First-principles data

Bi₂NiSr (C2/m) | r2SCAN+rVV10 | spectral reflectance R(λ) at 450 nm: 33 % | spectral reflectance R(λ) at 550 nm: 56 % | spectral reflectance R(λ) at 633 nm: 63 % | spectral reflectance R(λ) at 650 nm: 64 %
GaZn₃Mg (P2₁/m) | r2SCAN meta-GGA | spectral reflectance R(λ) at 450 nm: 79 % | spectral reflectance R(λ) at 550 nm: 76 % | spectral reflectance R(λ) at 633 nm: 74 % | spectral reflectance R(λ) at 650 nm: 74 %
SrCaSi4 (P-3m1) | r2SCAN meta-GGA | spectral reflectance R(λ) at 450 nm: 38 % | spectral reflectance R(λ) at 550 nm: 44 % | spectral reflectance R(λ) at 633 nm: 43 % | spectral reflectance R(λ) at 650 nm: 42 %
ordered Hf₀.₅Ti₂.₅Ru₂ (P4/mmm) | r2SCAN meta-GGA | spectral reflectance R(λ) at 450 nm: 60 % | spectral reflectance R(λ) at 550 nm: 57 % | spectral reflectance R(λ) at 633 nm: 57 % | spectral reflectance R(λ) at 650 nm: 56 %
Ni₂DyB₂ (C2/c) | r2SCAN meta-GGA | spectral reflectance R(λ) at 450 nm: 44 % | spectral reflectance R(λ) at 550 nm: 52 % | spectral reflectance R(λ) at 633 nm: 51 % | spectral reflectance R(λ) at 650 nm: 52 %
PtCoFeTa (Pmmm) | r2SCAN meta-GGA | spectral reflectance R(λ) at 450 nm: 59 % | spectral reflectance R(λ) at 550 nm: 62 % | spectral reflectance R(λ) at 633 nm: 59 % | spectral reflectance R(λ) at 650 nm: 59 %
Y3ThRu4 (R-3m) | r2SCAN meta-GGA | spectral reflectance R(λ) at 450 nm: 43 % | spectral reflectance R(λ) at 550 nm: 45 % | spectral reflectance R(λ) at 633 nm: 51 % | spectral reflectance R(λ) at 650 nm: 51 %
PtLaCaSi₃ (Fmmm) | r2SCAN meta-GGA | spectral reflectance R(λ) at 450 nm: 43 % | spectral reflectance R(λ) at 550 nm: 49 % | spectral reflectance R(λ) at 633 nm: 46 % | spectral reflectance R(λ) at 650 nm: 45 %